Q: What does r²SCAN+rVV10//rev-vdW-DF2 give for the reaction Pt(CH2CHCH2)2(g) → Pt(s) + 7/4 CH2CCH2(g) + 3/4 CH4(g) (remark: this method missed its lab check, putting depositions too far uphill)?
A: The reaction energy from total electronic energies is 0.73 eV, the thermodynamic driving force as ΔG of reaction at 200 °C, each gas at 1 bar is -0.61 eV, the thermodynamic driving force as ΔG of reaction at 300 °C, each gas at 1 bar is -0.86 eV and the thermodynamic driving force as ΔG of reaction at 400 °C, each gas at 1 bar is -1.10 eV.

Q: What does RPBE//rev-vdW-DF2 give for the reaction Ti(C6H6)2(g) + 2 SiH2I2(g) → TiSi2(s) + C6H6(g) + 3 C2H2(g) + 2 H2(g) + 4 I(g) (remark: this method missed its lab check, putting depositions too far uphill)?
A: The reaction energy from total electronic energies is 11.19 eV, the thermodynamic driving force as ΔG of reaction at 200 °C, each gas at 1 bar is 6.69 eV, the thermodynamic driving force as ΔG of reaction at 300 °C, each gas at 1 bar is 5.81 eV and the thermodynamic driving force as ΔG of reaction at 400 °C, each gas at 1 bar is 4.92 eV.

Q: What does RPBE//rev-vdW-DF2 give for the reaction Ru(dmbd)(CO)3(g) + 3 CH3OH(g) → Ru(s) + dmbd(g) + 6 HCHO(g) (dmbd: 2,3-dimethylbutadiene) (remark: this method missed its lab check, putting depositions too far uphill)?
A: The reaction energy from total electronic energies is 4.67 eV, the thermodynamic driving force as ΔG of reaction at 200 °C, each gas at 1 bar is 2.08 eV, the thermodynamic driving force as ΔG of reaction at 300 °C, each gas at 1 bar is 1.65 eV and the thermodynamic driving force as ΔG of reaction at 400 °C, each gas at 1 bar is 1.22 eV.

Q: What does RPBE//rev-vdW-DF2 give for deposition of solid Ni from gaseous Ni(CO)4 and O3 by Ni(CO)4 + 4 O3 → Ni + 4 CO2 + 4 O2, with all other species gaseous (remark: this method missed its lab check, putting depositions too far uphill)?
A: The reaction energy from total electronic energies is -15.51 eV, the thermodynamic driving force as ΔG of reaction at 200 °C, each gas at 1 bar is -17.02 eV, the thermodynamic driving force as ΔG of reaction at 300 °C, each gas at 1 bar is -17.36 eV and the thermodynamic driving force as ΔG of reaction at 400 °C, each gas at 1 bar is -17.69 eV.

Task: estimate the optB88-vdW//rev-vdW-DF2 result for the reaction 1/2 [NiCl2]2(g) + 5/2 SiH4(g) → NiSi2(s) + 1/2 SiCl4(g) + 5 H2(g) (remark: this method missed its lab check, putting depositions too far uphill).
Answer: reaction energy from total electronic energies -3.49 eV, thermodynamic driving force as ΔG of reaction at 200 °C, each gas at 1 bar -4.57 eV, thermodynamic driving force as ΔG of reaction at 300 °C, each gas at 1 bar -4.76 eV and thermodynamic driving force as ΔG of reaction at 400 °C, each gas at 1 bar -4.97 eV

Task: estimate the optB88-vdW//rev-vdW-DF2 result for the reaction Ti(N(CH3)2)3Cp(g) + 4 Al(CH3)3(g) + 9/2 H2(g) → Al3Ti(s) + AlCp(g) + 3 HCN(g) + 15 CH4(g) (remark: this method missed its lab check, putting depositions too far uphill).
Answer: reaction energy from total electronic energies -2.07 eV, thermodynamic driving force as ΔG of reaction at 200 °C, each gas at 1 bar -7.03 eV, thermodynamic driving force as ΔG of reaction at 300 °C, each gas at 1 bar -8.10 eV and thermodynamic driving force as ΔG of reaction at 400 °C, each gas at 1 bar -9.13 eV

Task: estimate the rev-vdW-DF2 result for the overall reaction TiI4 (g) + 2SiH3N(CH3)2 (g) → TiSi (s) + SiI4 (g) + 2HN(CH3)2 (g) + 2H2 (g) (remark: this method missed its lab check, putting depositions too far uphill).
Answer: reaction energy from total electronic energies 0.61 eV, thermodynamic driving force as ΔG of reaction at 200 °C, each gas at 1 bar -0.26 eV, thermodynamic driving force as ΔG of reaction at 300 °C, each gas at 1 bar -0.45 eV and thermodynamic driving force as ΔG of reaction at 400 °C, each gas at 1 bar -0.64 eV

Q: What does r²SCAN+rVV10//rev-vdW-DF2 give for the reaction MoF5(g) + 13 SiHCl3(g) → MoSi2(s) + 27/4 SiCl4(g) + 4 SiCl3F(g) + 1/4 SiF4(g) + 13/2 H2(g) (remark: this method missed its lab check, putting depositions too far uphill)?
A: The reaction energy from total electronic energies is -7.29 eV, the thermodynamic driving force as ΔG of reaction at 200 °C, each gas at 1 bar is -8.27 eV, the thermodynamic driving force as ΔG of reaction at 300 °C, each gas at 1 bar is -8.43 eV and the thermodynamic driving force as ΔG of reaction at 400 °C, each gas at 1 bar is -8.59 eV.

Q: What does optB88-vdW//rev-vdW-DF2 give for the reaction 2 Ni(EtCp)2(g) + 3/2 [AlCl3]2(g) + 5/2 H2(g) → Ni2Al3(s) + 4 cyclo[C(CHCH3)CHCHCHCH](g) + 9 HCl(g) (remark: this method missed its lab check, putting depositions too far uphill)?
A: The reaction energy from total electronic energies is 11.31 eV, the thermodynamic driving force as ΔG of reaction at 200 °C, each gas at 1 bar is 5.81 eV, the thermodynamic driving force as ΔG of reaction at 300 °C, each gas at 1 bar is 4.79 eV and the thermodynamic driving force as ΔG of reaction at 400 °C, each gas at 1 bar is 3.77 eV.

Task: estimate the r²SCAN+rVV10//rev-vdW-DF2 result for the reaction TiN(s) + Ti(CH3CH(CH3)O)4(g) → 2 TiO2(s) + 5 C(s) + 1/2 N2(g) + 7 CH4(g) (remark: this method missed its lab check, putting depositions too far uphill).
Answer: reaction energy from total electronic energies -5.59 eV, thermodynamic driving force as ΔG of reaction at 200 °C, each gas at 1 bar -9.96 eV, thermodynamic driving force as ΔG of reaction at 300 °C, each gas at 1 bar -10.73 eV and thermodynamic driving force as ΔG of reaction at 400 °C, each gas at 1 bar -11.49 eV

Q: What does r²SCAN+rVV10//rev-vdW-DF2 give for the reaction 1/2 [Cu(iPr-amd)]2(g) + 7/6 AlCl3(g) → Cu(s) + 7/6 AlCl(g) + CH3CH(CH3)NCHCH3(g) + 2/3 CH2CCH2(g) + HCN(g) + 7/3 HCl(g) (iPr-amd: N,N'-diisopropylacetamidinate) (remark: this method missed its lab check, putting depositions too far uphill)?
A: The reaction energy from total electronic energies is 8.29 eV, the thermodynamic driving force as ΔG of reaction at 200 °C, each gas at 1 bar is 4.35 eV, the thermodynamic driving force as ΔG of reaction at 300 °C, each gas at 1 bar is 3.64 eV and the thermodynamic driving force as ΔG of reaction at 400 °C, each gas at 1 bar is 2.92 eV.